First-principles data

Calculations on a neutral missing aluminum atom in AlCuGa₄ (I4/mcm, tetragonal) (24-atom cell) with r²SCAN yield an electronic DOS in a window of about ±0.4 eV centered on the Fermi energy of 0.269 states/eV per atom.
With vdW-DF-cx, we obtain for MgO₆W₂ (Pmn2₁, orthorhombic) an electronic DOS in a window of about ±0.4 eV centered on the Fermi energy of 0.332 states/eV per atom.
With WC, we obtain for Ti2RuSi2 (P4/mbm) an electronic DOS in a window of about ±0.4 eV centered on the Fermi energy of 0.675 states/eV per atom.
With PBEsol, we obtain for a tin atom occupying a niobium lattice site (site 1 of 2) in Mo₄Nb₂W (R3m, rhombohedral) (1 in 8) an electronic DOS in a window of about ±0.4 eV centered on the Fermi energy of 0.551 states/eV per atom.